compound, case, functional, remark, result
"GaAlAs2:Si (P-4m2, 6.25% of As sites, [Si] = 1.4×10²¹ cm⁻³)", "chemically ordered alloy, periodic neutral impurities, r2SCAN lattice of the undoped host, spin-orbit coupling neglected", DFT-r2SCAN, not checked against measurements, conduction band energy at the Γ point with respect to the CBM in the pristine host 0.074 eV; dopant-induced change in the offset of the zone-center conduction valley from the band edge 0.037 eV; E_C at 0.94 of ΓM minus E_CBM (undoped host) 0.303 eV; change on doping in the energy of the conduction valley at 0.94 of the way from Γ to M relative to the band edge -0.045 eV
Ge (Fd-3m) doped with 0.781 at.% substitutional Cd (3.4×10²⁰ cm⁻³), "neutral dopants arranged periodically, fixed undoped r2SCAN cell, without spin-orbit interaction, E_c evaluated at L", TASK on r2SCAN geometries, not checked against measurements, "conduction band energy at the Γ point with respect to the CBM in the pristine host -0.077 eV; dopant-induced change in the offset of the zone-center conduction valley from the band edge 0.001 eV; position of the conduction band's Δ minimum (k = 0.81 ΓX) with respect to E_c before doping 0.439 eV; shift in CB valley position relative to E_C after doping, at 0.81 of the distance from the zone center to X -0.002 eV"